Task: estimate the hybrid DFT (HSE06) result for substitutional iron on the gallium site (FeGa) (4-fold site) in monoclinic Al4Ga2N3P3 (space group Cm, monoclinic) (site fraction 1/4).
Answer: calculated widest gap near the Fermi level 0.898 eV, calculated gap between filled and empty levels 0.898 eV, net spin moment of the cell 4.999 μB and largest spin moment on one atom 3.859 μB

Q: What does MACE-MPA-0 (machine-learned potential) give for Ti8AgAuGa6 (space group I4/mmm)?
A: The transverse speed of sound in a polycrystal is 2.967 km/s and the elastic Debye temperature is 390.4 K.